Ti3SiC2 on Ge(111) was studied in r²SCAN with HSE06 band edges (remark: this method failed its lab check), where its electron barrier equals 0.47 eV and its hole barrier equals 0.18 eV. Pnnm CuSe<sub>2</sub>(010) grown on I4/m Ti<sub>4</sub>O<sub>5</sub>(101) was studied in r²SCAN+rVV10, where its work of separation equals 3.68 J/m², its shortest distance across equals 2.39 Å and its contact potential equals 1.79 eV. P-3m1 ZrS<sub>2</sub>(0001) with a R-3m CaCN<sub>2</sub>(11-20) overlayer was studied in r²SCAN+rVV10 with HSE06 band edges, where its valence offset (film less substrate) equals 0.95 eV and its conduction offset (film less substrate) equals 4.13 eV. Within r²SCAN+rVV10 with HSE06 band edges, Fddd Sc<sub>2</sub>S<sub>3</sub>(001) with a P-4m2 CdZnTe<sub>2</sub>(100) [zincblende (110)] overlayer is found to have a valence offset (film less substrate) of 0.84 eV and a conduction offset (film less substrate) of 0.44 eV. Within r²SCAN+rVV10, P-4m2 InGaAs<sub>2</sub>(100) [zincblende (110)] grown on F-43m CdSe(110) is found to have a work of separation of 1.17 J/m², a shortest distance across of 2.49 Å and an interface dipole of -0.03 eV. I-43d Sc4C3(110) on P4/nmm LaOF(100) was studied in r²SCAN+rVV10 with HSE06 band edges, where its valence offset (film less substrate) equals 3.98 eV and its conduction offset (film less substrate) equals -1.44 eV. the InP/Hg<sub>0.25</sub>Mg<sub>0.75</sub>S<sub>0.0625</sub>Se<sub>0.9375</sub> heterojunction on a (110) InP substrate was studied in HSE06 + spin-orbit coupling (remark: this method failed a lab check: barrier for electrons), where its electron barrier from the first layer into the second equals 0.100 eV. Within HSE06 + spin-orbit coupling, the InAsP (6.25% P)/InAsP (62.5% P) heterojunction on a (110) InAs<sub>0.9375</sub>P<sub>0.0625</sub> substrate is found to have an electron barrier from the first layer into the second of 0.153 eV, a hole barrier from the first layer into the second of 0.163 eV, a calculated first layer's gap of 0.357 eV and a calculated second layer's gap of 0.674 eV.